Simulation summary

When the initial uptake of HfCl4 after the inhibitor trimethoxy(propyl)silane (100 Pa; a full layer wherever it stays) on bare W(110) versus amorphous Si3N4 with surface densities of 4.3 nm⁻² NH2 and 4.3 nm⁻² NH (precursor partial pressure 10 Pa) is calculated with transition-state theory on optB88-vdW//r2SCAN+rVV10 (no better than guessing on published processes) (remark: r2SCAN+rVV10 missed its lab check on sticking probabilities; first steps on ideal surfaces, not a film's selectivity; one patch of a glass that a learned potential made; the slab has a lower form; this approach missed its lab check on selectivity), the log10 of the W(110)/Si3N4 uptake rate ratio at 150 °C is 0.0.